compound	case	functional	remark	result
reaction Mo((CH3)3CN)2Cl2* → Mo((CH3)3CN)Cl2* + (CH3)3CN* on Mo(110) precovered with 5.7 CH3 per nm²	1.75 nm² surface supercell	RPBE//rev-vdW-DF2	a ligand has nearly left the adsorbed molecule; the barrier may be too high, as the path starts above the reactants' lowest state; the reactant is unbound in this method, so this means little	intrinsic activation energy of the surface step, from the adsorbed reactant 1.52 eV
elementary step acacH* → acac* + H* on the (100) surface of rhodium	Hacac: acetylacetone (enol), acac: acetylacetonate	r2SCAN+rVV10//rev-vdW-DF2	the same calculation in rev-vdW-DF2 missed its lab check	intrinsic activation energy of the surface step, from the adsorbed reactant 0.96 eV; transition-state energy relative to the gas-phase reactant -1.66 eV
dissociation of adsorbed SiH₃SiH₂SiH₂ into adsorbed SiH₃SiH₂ and SiH₂ on Ni/Si-terminated NiSi(010) (lattice parameters b < a < c)	-	optB88-vdW//rev-vdW-DF2	the same calculation in rev-vdW-DF2 missed its lab check; an adsorbate has partly split; the barrier may be far too high, as the path may not begin at the reactant's lowest pose	intrinsic activation energy of the surface step, from the adsorbed reactant 0.81 eV
reaction Ru(dmpd)2* → Ru(CH3C(CH2)CHC(CH2)CH2)(dmpd)* + H* on Ru(10-15) precovered with 11.8 H per nm²	1.69 nm² cell, dmpd: 2,4-dimethylpentadienyl	RPBE//rev-vdW-DF2	an adsorbed state may be short-lived; the reactant is unbound in this method, so this means little	intrinsic activation energy of the surface step, from the adsorbed reactant 0.89 eV
reaction Si₃H₈* → SiH₃SiH₂SiH₂* + H* on Si-terminated CoSi₂(111) precovered with 6.3 CH₂CHCH₂ per nm²	1.12 nm² surface supercell	optB88-vdW//rev-vdW-DF2	the same calculation in rev-vdW-DF2 missed its lab check on clean surfaces' barriers; the surface itself rearranges; the barrier may be too high, as the path starts above the reactants' lowest state; the layer rearranges into a higher form than its reference, and a lower one may exist; the search may have missed a lower arrangement of the layer; a lower path may have been missed; only an estimate, as no saddle converged	intrinsic activation energy of the surface step, from the adsorbed reactant 1.41 eV
the reaction N2H4* → 2 NH2* on Ir(111) precovered with 1.2 (EtCp) per nm²	1.61 nm² cell	r2SCAN+rVV10//rev-vdW-DF2	the same calculation in rev-vdW-DF2 missed its lab check on clean surfaces' barriers	intrinsic activation energy of the surface step, from the adsorbed reactant 0.40 eV; reverse activation energy relative to the separately adsorbed products 1.60 eV
reaction Zr(C2H4)Cp2Cl* → ZrCp2Cl* + C2H4* on Al-terminated D023-ZrAl3(110)	-	RPBE//rev-vdW-DF2	a lower path, on which other bonds change too, may exist; the barrier may be far too high, as the path may not begin at the reactant's lowest pose	intrinsic activation energy of the surface step, from the adsorbed reactant 0.91 eV
reaction AlCpI2* → AlCpI* + I* on Al-terminated NiAl(100)	-	RPBE//rev-vdW-DF2	an adsorbate's ring lies on the surface, and has nearly left its metal	intrinsic activation energy of the surface step, from the adsorbed reactant 0.09 eV
elementary step CH₃CHCH₃* → CH₃CCH₃* + H* on the Al/Cu-terminated θ-CuAl₂(101) surface	-	optB88-vdW//rev-vdW-DF2	the same calculation in rev-vdW-DF2 missed its lab check	intrinsic activation energy of the surface step, from the adsorbed reactant 1.33 eV
reaction Al(Me-amd)(CH3)* → Al(Me-amd)* + CH3* on Al/Cu-terminated η2-CuAl(001) (axes b < c < a)	Me-amd: N,N'-dimethylacetamidinate	optB88-vdW//rev-vdW-DF2	the same calculation in rev-vdW-DF2 missed its lab check	intrinsic activation energy of the surface step, from the adsorbed reactant 1.81 eV